Computed values

Si(111), with one H on each top Si atom, etch step (*Si)SiH2(OH) + HF(g) + H2O(g) → *SiH + H2O(g) + SiH2F(OH)(g) (HF breaking the last Si-Si back bond, with H2O as the proton's relay), 1.15 nm² cell by transition-state theory on rev-vdW-DF2//r2SCAN+rVV10 (remark: r2SCAN+rVV10 missed its lab check on barriers) -> log10 k_ads→TS (s⁻¹) at 25 °C, adsorbed state as reactant -9.8, log10 k_ads→TS (s⁻¹) at 250 °C, adsorbed state as reactant -1.0, log10 k_ads→TS (s⁻¹) at 600 °C, adsorbed state as reactant 3.6
α-cristobalite SiO2(101) with 4.9 single silanols per nm², reaction O-SiH2(NEt2)* + H2O + H2O → O-SiH2(OH)* + HNEt2 + H2O (co-reactant's ligand exchange; following O-H* + SiH2(NEt2)2 → O-SiH2(NEt2)* + HNEt2; the grafted Si is bonded to one O of the surface), 1.63 nm² cell by transition-state theory on HSE06-D3(BJ)//r2SCAN+rVV10 (remark: r2SCAN+rVV10 missed its lab check on barriers; a higher saddle may lie on the way) -> log10 k_ads→TS (k in s⁻¹) at 100 °C -2.7, log10 k_ads→TS (k in s⁻¹) at 200 °C 0.2, log10 k_ads→TS (k in s⁻¹) at 300 °C 2.0, log10 k_ads→TS (k in s⁻¹) at 400 °C 3.3
otherwise H-covered Si0.5Ge0.5(001)-2×1, reaction SiHCl3(g) → SiHCl2* + Cl* (dissociative adsorption) at the two atoms of one dimer (bare Si and bare Si), 2.46 nm² cell by transition-state theory on HSE06-D3(BJ)//r2SCAN+rVV10 (remark: r2SCAN+rVV10 missed its lab check on barriers; one random arrangement of the alloy) -> log10 k_ads→TS (k in s⁻¹) at 800 °C 10.7, log10 k_ads→TS (k in s⁻¹) at 1000 °C 10.8
Re(0001) with 8.6 F per nm² on its terrace, etch step *ReF3 + *F → ReF4(g) (the Re is an adatom, and takes F from the terrace), 1.05 nm² cell by transition-state theory on r2SCAN+rVV10 (remark: not checked against measurements; the products lie above the transition state) -> log10 of the rate coefficient for barrier crossing in s⁻¹ at 25 °C 5.3, log10 of the rate coefficient for barrier crossing in s⁻¹ at 250 °C 8.6, log10 of the rate coefficient for barrier crossing in s⁻¹ at 600 °C 10.3
Ge(110), with one H on each top Ge atom, etch step (*Ge)(*GeH)2GeH + H2O(g) + H2O(g) → (*GeH)2GeH(OH) + *GeH + H2O(g) (H2O breaking the Ge-Ge back bond, with a second H2O as the proton's relay), 1.36 nm² cell by transition-state theory on r2SCAN+rVV10 (remark: this method missed its lab check on barriers) -> log10 of the elementary-step rate constant in s⁻¹ from the adsorbed state at T = 25 °C -17.3, log10 of the elementary-step rate constant in s⁻¹ from the adsorbed state at T = 250 °C -6.1, log10 of the elementary-step rate constant in s⁻¹ from the adsorbed state at T = 600 °C -0.1
clean silicon (001) 2×1 surface under an equibiaxial in-plane strain of −1.5%, reaction In (second layer) + Si (top layer) → In (top layer) + Si (second layer) (direct exchange between the top two layers; the two bonded atoms swap places directly, with no adatom or vacancy to help), slab model with a 2.29 nm² lateral cell by transition-state theory on RPBE//r2SCAN+rVV10 (remark: not checked against measurements; the surface rearranged as it relaxed) -> log10 of the rate coefficient for crossing the barrier, in s⁻¹, at 400 °C 9.4, log10 of the rate coefficient for crossing the barrier, in s⁻¹, at 600 °C 10.3, log10 of the rate coefficient for crossing the barrier, in s⁻¹, at 800 °C 10.9, log10 of the rate coefficient for crossing the barrier, in s⁻¹, at 1000 °C 11.3
β-Si3N4(0001) terminated with 6.0 NH2 and 6.0 NH groups per nm², reaction N-H* + SiMe3Cl → N-SiMe3* + HCl (first ligand exchange), slab model with a 1.50 nm² lateral cell by transition-state theory on ωB97M-V//r2SCAN+rVV10 (remark: r2SCAN+rVV10 missed its lab check on barriers) -> log10 k_ads→TS (k in s⁻¹) at 300 °C 2.0, log10 k_ads→TS (k in s⁻¹) at 400 °C 3.3
H-terminated Si(001)-(2×1) with a single As atom as the dimer partner of the first atom, reaction H* + H* → H2(g) (recombinative desorption) at neighbouring atoms of two dimers in one row (Si-H and Si-H), bare As (no H), cell area 2.36 nm² by transition-state theory on HSE06-D3(BJ)//r2SCAN+rVV10 (remark: r2SCAN+rVV10 missed its lab check on barriers) -> log10 of the rate coefficient for crossing the barrier, in s⁻¹, at 400 °C -3.0, log10 of the rate coefficient for crossing the barrier, in s⁻¹, at 600 °C 1.0, log10 of the rate coefficient for crossing the barrier, in s⁻¹, at 800 °C 3.5, log10 of the rate coefficient for crossing the barrier, in s⁻¹, at 1000 °C 5.2
amorphous HfO2 with 6.7 F per nm², ligand transfer F* + AlCl(CH3)2 → Cl* + AlF(CH3)2, which hands Cl to a top Hf atom (originally bonded to 5 F and 1 O), 1.19 nm² cell by transition-state theory on RPBE//r2SCAN+rVV10 (remark: r2SCAN+rVV10 missed its lab check on barriers; a higher saddle may lie on the way; a lower path may exist; one patch of a glass that a learned potential made; the barrier may be largely the molecule's release from another site; the products lie above the transition state; the surface is metastable, as it has a lower form) -> log10 k_ads→TS (s⁻¹) at 150 °C, adsorbed state as reactant 1.5, log10 k_ads→TS (s⁻¹) at 250 °C, adsorbed state as reactant 3.6, log10 k_ads→TS (s⁻¹) at 350 °C, adsorbed state as reactant 5.0
otherwise H-covered 4H-SiC(11-20), reaction BH2* → BH* + H* (decomposition of an adsorbed fragment; the group's H moves to a surface C atom that is bonded to its site) at two bonded surface atoms (Si-BH2 and bare C), slab model with a 1.07 nm² lateral cell by transition-state theory on ωB97M-V//r2SCAN+rVV10 with a CCSD(T) cluster correction (remark: r2SCAN+rVV10 missed its lab check on barriers; other bonds change too; the surface rearranged as it relaxed) -> common logarithm of the rate constant in s⁻¹ for going from the path's initial state over the barrier at 1100 °C 5.6, common logarithm of the rate constant in s⁻¹ for going from the path's initial state over the barrier at 1350 °C 6.8, common logarithm of the rate constant in s⁻¹ for going from the path's initial state over the barrier at 1600 °C 7.7
Pt(111) whose terrace holds 8.4 F atoms per nm², etch step *PtF5 + *F → PtF6(g) (the Pt is an adatom, and takes F from the terrace), periodic surface cell, 1.07 nm² in area by transition-state theory on rev-vdW-DF2//r2SCAN+rVV10 (remark: not checked against measurements; its electronic state is in doubt; the products lie above the transition state) -> log10 of the rate constant in reciprocal seconds for surmounting the barrier from the start of the path, at 25 °C -4.2, log10 of the rate constant in reciprocal seconds for surmounting the barrier from the start of the path, at 250 °C 2.9, log10 of the rate constant in reciprocal seconds for surmounting the barrier from the start of the path, at 600 °C 6.6
amorphous InGaZnO4 with 6.9 OH/nm², reaction O-H* + Ta(NtBu)(NEt2)3 → O-Ta(NtBu)(NEt2)2* + HNEt2 (first ligand exchange), slab model with a 1.16 nm² lateral cell by transition-state theory on r2SCAN+rVV10 (remark: this method missed its lab check on barriers; crowded by its periodic images; one patch of a glass that a learned potential made) -> log10 k_ads→TS (k in s⁻¹) at 100 °C 10.4, log10 k_ads→TS (k in s⁻¹) at 200 °C 10.7, log10 k_ads→TS (k in s⁻¹) at 300 °C 10.8, log10 k_ads→TS (k in s⁻¹) at 400 °C 11.0
Nb(110) whose terrace holds 0.8 F atoms per nm², etch step *NbOF + *F → NbOF2(g) (the Nb is an adatom, and takes F from the terrace), periodic surface cell, 1.23 nm² in area by transition-state theory on RPBE//r2SCAN+rVV10 (remark: not checked against measurements; a higher saddle may lie on the way; the products lie above the transition state) -> log10 of the rate coefficient for barrier crossing in s⁻¹ at 25 °C 2.5, log10 of the rate coefficient for barrier crossing in s⁻¹ at 250 °C 7.0, log10 of the rate coefficient for barrier crossing in s⁻¹ at 600 °C 9.4